Calculations on SiMe3(NHSiMe3) adsorbed on Si(100)-(2×1), with one NH2 and one H on each dimer, and every NH2 on the same side of the row (coverage 0.85 per nm², intact) with RPBE-D3//r2SCAN+rVV10 (remark: not checked against measurements) yield an energy of adsorption, negative when adsorption is favorable of -0.67 eV. Calculations on B2H6 on dehydrated amorphous SiO2 with strained, exposed Si and 1.4 free OH/nm² (molecular adsorption, coverage 0.69 nm⁻²) with RPBE-D3//r2SCAN+rVV10 (remark: the same calculation in r2SCAN+rVV10 missed its lab check; one small patch, and a learned potential made the glass; the surface is metastable, as it has a lower form) yield an energy of adsorption, negative when adsorption is favorable of -0.40 eV.